## In<sub>2</sub>MgPo<sub>4</sub> (I-4, no. 82), Na at the Mg position, 1 of 5 replaced
PET-MAD-S 1.6 (machine-learned potential) results
substitutional energy: 0.56 eV

## Nb<sub>4</sub>Ta<sub>2</sub>C<sub>3</sub> (Cm, no. 8), Mo at the Nb position (site 4 of 4), 1 of 12 replaced
r2SCAN results
substitutional energy: 0.69 eV